LiMg7Hg23BS32 in Cm, No. 8, elements: Hg and Li by r2SCAN => energy of the cheapest swap of Hg and Li -0.01 eV